MgGa2S2Se2 (P1)
functional: r²SCAN
m_e*: 0.25 mₑ

ordered PbCdS0.5Se1.5 (Cm), at 4.5 GPa
functional: GGA-PBEsol
remark: doubtful: the gap is so narrow that the bands may be inverted
m_e*: 0.20 mₑ

K3Na2AuO2Te (P-4m2)
functional: TM
m_e*: 1.11 mₑ

ordered Sn0.75Si0.25SSe (P2/m), on the lattice of Sn3GeS4Se4
functional: rev-vdW-DF2
m_e*: 0.34 mₑ

C10H14O4Pt (P-1), at 6 GPa
functional: r²SCAN+rVV10
m_e*: 1.85 mₑ

ordered GaP0.6As0.4 (C2), -1% biaxial strain in the (010) plane
functional: rSCAN
remark: doubtful
m_e*: 0.30 mₑ

KMgCuTe2 (P2/c)
functional: GGA-PBEsol
m_e*: 0.53 mₑ

IrSbP (P21/c)
functional: HSE
m_e*: 1.21 mₑ

CdPb4SeTe4 (Imm2)
functional: GGA-PBEsol
m_e*: 0.21 mₑ

Rb3TaTe4 (I-43m), +1.2% biaxial strain in the (001) plane
functional: MS1
m_e*: 0.87 mₑ

Hf2GeSiO8 (P2/m)
functional: optB88-vdW
m_e*: 0.44 mₑ

elemental nitrogen (N) (Immm)
functional: r²SCAN
m_e*: 2.29 mₑ

SbNO (I212121), -4.5% uniaxial strain along [001], other dimensions held
functional: MS2
m_e*: 0.44 mₑ

PbSbAsO6 (P312), on the lattice of BaSbAsO6
functional: r²SCAN
m_e*: 0.35 mₑ

Cd3HgZn3S7 (R3m)
functional: GGA-PBEsol
m_e*: 0.11 mₑ

carbon dioxide (CO2) (Pbcn), -2.25% biaxial strain in the (100) plane
functional: r²SCAN+D3(BJ)
m_e*: 0.71 mₑ